Formula; Space group; Case; Method; Result
CuInSiS4; I-4; (110) surface, ending in S over Si and, on the other side, ending in S over CuIn; DFT-r2SCAN; "average surface energy of the two slab faces 0.58 J m-2; energy of occupied surface states above the valence band maximum 0.24 eV; unoccupied surface-state depth (E_c − E_ss) 0.12 eV; mean tensile surface stress τ (in-plane average) 0.4 N/m"
CdIn2SiAs4; I-42m; (110) surface, ending in CdSiAs2 over As and, on the other side, ending in As over 2 In; r2SCAN+rVV10; "average surface energy of the two slab faces 0.74 J m-2; mean tensile surface stress τ (in-plane average) 0.7 N/m"
ScHfAu2Ga2; P-6m2; (10-10) surface, ending in half a plane of Au over 2 Ga and, on the other side, ending in half a plane of Au over ScHf; DFT-r2SCAN; "average surface energy of the two slab faces 1.75 J m-2; mean tensile surface stress τ (in-plane average) 2.1 N/m"
orthorhombic ZrMnGe; #62; (001) facet, Mn-terminated, with Mn beneath and, on the other side, Ge-terminated, with Zr beneath; DFT-r2SCAN; "average surface energy of the two slab faces 2.02 J m-2; mean tensile surface stress τ (in-plane average) 1.1 N/m"